First-principles data

| compound | space group | theory | remark | result |
|---|---|---|---|---|
| Ca2Ac3NpN6 | P-1 | HSE06 | - | theoretical minimum vertical gap between the valence and conduction bands 1.12 eV |
| RbK2GaI4 | P2/m | HSE06 | - | theoretical minimum vertical gap between the valence and conduction bands 3.98 eV; theoretical band gap with SOC 3.83 eV; theoretical minimum vertical band gap in the presence of SOC 3.86 eV |
| Tb2Cu(SO4)2(OH)4 | P2_1/c | HSE06 | 4f levels left out | theoretical minimum vertical gap between the valence and conduction bands 4.54 eV |
| CsCuPdF5 | Imma | HSE06 | - | theoretical minimum vertical gap between the valence and conduction bands 2.62 eV |
| PbHgPuBr6 | P312 | HSE06 | - | theoretical minimum vertical gap between the valence and conduction bands 1.00 eV |
| Ag4ZnF6 | P4/mnc | HSE06 | - | theoretical minimum vertical gap between the valence and conduction bands 2.52 eV; theoretical band gap with SOC 2.45 eV |
| Li4CuAt5 | R3m | HSE06 | - | theoretical minimum vertical gap between the valence and conduction bands 2.47 eV; theoretical band gap with SOC 1.80 eV; theoretical minimum vertical band gap in the presence of SOC 1.80 eV |
| LaCuSnS3 | P21/m | HSE06 | - | theoretical minimum vertical gap between the valence and conduction bands 1.55 eV; theoretical band gap with SOC 1.53 eV; theoretical minimum vertical band gap in the presence of SOC 1.53 eV |